DFT results

At the HISS level, a Ge dangling bond (backed by two Ge and one Si) near the interface of SiO2 on relaxed Si0.25Ge0.75(001) (0.5 Å into the Si0.25Ge0.75 from interface 2, total charge 0, reaction: Ge• + HF → Ge-F + H) (remark: one path at one site in one model; not checked against measurements) shows an E<sub>IS</sub> relative to neutral DB + HF(g) of -0.18 eV, a FS energy referenced to the separated reactants, neutral dangling bond and gas-phase HF of 1.26 eV and a reaction energy from isolated reactants to isolated products of 1.22 eV.